Calculated properties

Within PBE, the point defect S_N in Nb₃HfC₂N₂ (space group P6̄m2) (1-in-8 replacement) is found to have a DOS within ~0.4 eV of EF of 0.392 states/eV per atom.
Within PBE, MoW₃Si₈ (space group Cmmm) is found to have a DOS within ~0.4 eV of EF of 0.128 states/eV per atom, a Hill-averaged shear modulus GH of 187.3 GPa and an E_VRH of 435.4 GPa.
Within PBEsol, the point defect Li_Pd in C15 Laves phase Pd₂Ba (space group Fd3̄m) (1-in-16 replacement) (remark: doubtful) is found to have a DOS within ~0.4 eV of EF of 0.325 states/eV per atom.
Within PBEsol, the point defect Va_Si⁰ (site 2 of 2) in Ti₃TaSi₄ (space group Pmmm) (32-atom supercell) is found to have a DOS within ~0.4 eV of EF of 0.676 states/eV per atom.
V substituting for Ta (site 3 of 3) in Ti3Ta3C4Si2 (space group P3m1) (1 in 12) was studied in r²SCAN, where its DOS within ~0.4 eV of EF equals 0.347 states/eV per atom.
Within PBE, the point defect Ru_W⁰ (site 2 of 2) in IrRuW₂O₈ (space group Cmm2) (24-atom supercell) (remark: doubtful: the average over energy may be far from the value at the Fermi level itself, and can even change the other way) is found to have a DOS within ~0.4 eV of EF of 0.343 states/eV per atom.
Within PBE, GeSb (space group P6₃/mmc) is found to have a DOS within ~0.4 eV of EF of 0.484 states/eV per atom.
Within r²SCAN, the point defect Hf_Nb (next to 3 C and 3 O) in Nb₂CO (space group P6̄2m) (16.7% Hf doping) is found to have a DOS within ~0.4 eV of EF of 0.121 states/eV per atom.
ZrSe₃ (space group P2₁/m) was studied in r²SCAN, where its DOS within ~0.4 eV of EF equals 0.035 states/eV per atom.
Within r²SCAN, WTaSi₄ (space group P1̄) is found to have a DOS within ~0.4 eV of EF of 0.226 states/eV per atom, a Hill-averaged shear modulus GH of 179.8 GPa, an E_VRH of 420.1 GPa, an isotropic Poisson ratio (VRH) of 0.169, an aggregate compressional wave velocity VP of 6.899 km s⁻¹ and a polycrystalline transverse sound velocity of 4.356 km s⁻¹.
The point defect Va_Co⁰ in CoNb₄P (space group P4/mcc) (24-atom supercell) was studied in PBEsol, where its DOS within ~0.4 eV of EF equals 0.954 states/eV per atom.
NiCoSi₄ (space group R3̄m) was studied in TPSS, where its DOS within ~0.4 eV of EF equals 0.182 states/eV per atom.
Ni₂PtCoSi₄ (space group P2₁/m) was studied in r²SCAN, where its DOS within ~0.4 eV of EF equals 0.282 states/eV per atom.
A neutral Ni vacancy in Li2NiIn (space group F-43m) (32-atom cell) was studied in PBE, where its DOS within ~0.4 eV of EF equals 0.435 states/eV per atom.
Within PBE, a neutral Co interstitial in Ti3Co20B6 (space group Fm-3m) (29-atom cell) is found to have a DOS within ~0.4 eV of EF of 1.052 states/eV per atom, a spin polarisation near the Fermi level of -50.88 % and a highest spin moment of any atom of 1.651 Bohr magnetons.
Within r²SCAN, VZr₆Te₂ (space group P6̄2m) is found to have a DOS within ~0.4 eV of EF of 0.816 states/eV per atom.
The point defect Pd_Ni (site 3 of 3) in Ni₃PtSi₄ (space group Pm) (8.33% Pd doping) was studied in PBE, where its DOS within ~0.4 eV of EF equals 0.309 states/eV per atom.
ZrGeSi (space group F222) was studied in LDA, where its DOS within ~0.4 eV of EF equals 0.356 states/eV per atom.
Within r²SCAN, Ge₃Si₂C (space group P3m1) is found to have a DOS within ~0.4 eV of EF of 0.078 states/eV per atom.
A neutral H interstitial in Zr2Ti3N5 (space group R-3m) (40-atom cell) was studied in PBEsol, where its DOS within ~0.4 eV of EF equals 0.360 states/eV per atom.
Within revTPSS, NbTa₂Si₆ (space group C222) is found to have a DOS within ~0.4 eV of EF of 0.307 states/eV per atom.
Within optB88-vdW, the point defect W_Mo in MoTiN₂ (space group P6₃/mmc) (1-in-8 replacement) is found to have a DOS within ~0.4 eV of EF of 0.538 states/eV per atom.
Within PBEsol, the point defect Pt_Ni (3-fold site) in Ni₂₀Fe₃B₆ (space group Fm3̄m) (1-in-20 replacement) (remark: doubtful: the average over energy may be far from the value at the Fermi level itself, and can even change the other way) is found to have a DOS within ~0.4 eV of EF of 0.781 states/eV per atom and a spin polarisation near the Fermi level of -25.96 %.
Within PBE+D3(BJ), TaWMo2S5Se3 (space group Pm) (remark: doubtful) is found to have a DOS within ~0.4 eV of EF of 0.252 states/eV per atom.
Within LDA, the point defect Ag_Sn in SnSb₂S₂Te₂ (space group R3̄m) (25% Ag doping) is found to have a DOS within ~0.4 eV of EF of 0.325 states/eV per atom.
Within LDA, the point defect Ga_Sn in SnGe₄C (space group P3m1) (1-in-4 replacement) is found to have a DOS within ~0.4 eV of EF of 0.146 states/eV per atom.
The point defect Nb_Mo in MoWGeSi₃ (space group P4mm) (1-in-4 replacement) was studied in MS2, where its DOS within ~0.4 eV of EF equals 0.189 states/eV per atom.
Within r²SCAN, the point defect O_N (site 1 of 2) in Ta₃CN₂ (space group Cm) (1-in-12 replacement) is found to have a DOS within ~0.4 eV of EF of 0.366 states/eV per atom.
Hf3Rh3SiGe2 (space group P-6) was studied in PBEsol, where its DOS within ~0.4 eV of EF equals 0.550 states/eV per atom.
The point defect Ni_Co (site 3 of 3) in Co₅Fe (space group P6̄m2) (20% Ni doping) was studied in LDA, where its DOS within ~0.4 eV of EF equals 1.053 states/eV per atom, its spin polarisation near the Fermi level equals -52.22 %, its total spin magnetic moment of the cell equals 9.523 Bohr magnetons and its highest spin moment of any atom equals 2.387 Bohr magnetons.
SnGe₅Si₂ (space group P3m1) was studied in r²SCAN, where its DOS within ~0.4 eV of EF equals 0.044 states/eV per atom.
The point defect C_N (site 3 of 3) in Zr₂Hf₃N₅ (space group Immm) (10% C doping) was studied in revPBE, where its DOS within ~0.4 eV of EF equals 0.292 states/eV per atom.